We ran r2SCAN+U+rVV10 on NiAg3Br8 (No. 12) and found that its max. atomic-sphere spin moment ms is 1.64 μB.
When GaPtPd (No. 62) is calculated with DFT (r2SCAN), the Ga 4p PDOS per atom integrated over occupied states is 2.1 and the centre of gravity of the occupied Ga 4p states with respect to the Fermi energy is -4.39 eV.
When LaAsSe (No. 11) is calculated with r2SCAN+rVV10, the ε′(633 nm) is 11 and the imaginary part of the dielectric constant at a wavelength of 633 nm is 7.7.
When barium stannate (No. 166) is calculated with DFT (r2SCAN), the avg. Bader vol. (Ba) is 24.0 Å³, the avg. Bader vol. (Sn) is 9.6 Å³ and the avg. Bader vol. (O) is 14.5 Å³.